| Compound | Space group | Functional | Remark | Calculated band gap Eg [eV] |
|---|---|---|---|---|
| SnZrK2Te4 | P2/m | HSE06 hybrid DFT | - | 0.24 |
| MoScSr2O6 | C2/m | r2SCAN+U | - | 0.92 |
| InZnTlCl6 | P312 | HSE06 hybrid DFT | - | 4.21 |
| PuLiRb2Br6 | P21/c | r2SCAN+U | - | 2.01 |
| Pd2Te3 | R-3c | HSE06 hybrid DFT | - | 0.00 |
| CaGeIrO5 | C2/c | HSE06 hybrid DFT | - | 1.52 |
| PtPrF7 | P21/c | HSE06 hybrid DFT | 4f levels left out | 4.75 |
| C15H15N5O3Zn | P-1 | HSE06 hybrid DFT | - | 3.42 |
| VTiO4 | C2221 | r2SCAN+U | - | 0.14 |
| Ac2IF5 | Immm | HSE06 hybrid DFT | - | 5.78 |
| Zn3Mn2Si4O14 | C2/c | HSE06 hybrid DFT | - | 3.53 |
| Sb3SeBr4Cl3 | P3m1 | HSE06 hybrid DFT | - | 2.47 |